Calculated properties

monoclinic Sr$_{2}$CaPbTe$_{4}$ in P2/m (uniaxial strain ∥ [001]: +0.5%) was studied in GW (G0W0@r²SCAN), where its calculated smallest direct gap equals 3.099 eV. GeClBr in C2/m (at 2 GPa) was studied in r²SCAN-L, where its calculated smallest direct gap equals 2.463 eV. Within r²SCAN, orthorhombic HfSi$_{2}$C$_{3}$ in Pmm2 is found to have a calculated smallest direct gap of 1.337 eV. Within HSE, Na2N3Br in P4/mbm is found to have a calculated smallest direct gap of 4.244 eV. orthorhombic Br$_{3}$F in Cmc2$_{1}$ (pressurized to 4 GPa) was studied in r²SCAN+D3(BJ), where its calculated smallest direct gap equals 1.770 eV. tetragonal ordered Ge$_{0.5}$Si$_{0.5}$O$_{2}$ in I$\bar{4}$ was studied in HSE, where its calculated smallest direct gap equals 6.852 eV. Within DD-r²SCANH, zinc-blende CdS in F$\bar{4}$3m (uniaxial strain ∥ [111]: +1.6%) is found to have a calculated smallest direct gap of 2.562 eV. Measurements on unstrained CdS (zincblende, F-43m) find a band gap of 2.4 eV (300 K, direct). orthorhombic YSc$_{6}$InN$_{8}$ in Cmmm was studied in evGW0@r²SCAN, where its calculated smallest direct gap equals 1.477 eV. SnSi5 in I-4m2 was studied in evGW@r²SCAN, where its calculated smallest direct gap equals 0.958 eV. Within GGA-PBEsol, monoclinic Pb$_{5}$SnS$_{2}$Te$_{4}$ in Pm is found to have a calculated smallest direct gap of 0.238 eV. tetragonal Cs$_{2}$PtF$_{4}$Cl$_{2}$ in I4/mmm (+2% strain along [001], no Poisson relaxation) was studied in MN12-SX, where its calculated smallest direct gap equals 3.881 eV. orthorhombic Sr$_{2}$Mg$_{3}$O$_{5}$ in Immm (+1.6% strain along [001], no Poisson relaxation) was studied in HISS, where its calculated smallest direct gap equals 4.199 eV, its energy relative to the unstrained cell equals 2.463 meV/atom and its uniaxial stress, positive in tension equals 3.788 GPa. Within HSE, orthorhombic ordered Ga$_{0.25}$Al$_{0.75}$As$_{0.25}$Sb$_{0.75}$ in Amm2 is found to have a calculated smallest direct gap of 0.505 eV. hexagonal SiC in P$\bar{6}$m2 (pressurized to 4 GPa) was studied in HSE, where its calculated smallest direct gap equals 2.623 eV. In experiments on SiC (cubic, F-43m) at ambient pressure, the smallest direct gap is 6.0 eV (300 K). monoclinic MgPb$_{4}$Se$_{5}$ in C2/m was studied in OFR2, where its calculated smallest direct gap equals 1.012 eV. Within HISS, hexagonal Al$_{5}$C$_{3}$N in P6$_{3}$mc (uniaxial strain ∥ [11$\bar{2}$0]: -1%) is found to have a calculated smallest direct gap of 2.879 eV.